Simulation summary

## Ti-Co-Ni-Al compound Ti<sub>2</sub>CoNi<sub>3</sub>Al<sub>10</sub> (#38)
EAM (force field) results
remark: doubtful: it relaxed to a cell whose proportions differ from the given one's by over 8%
volume per atom: 15.5 Å³ per atom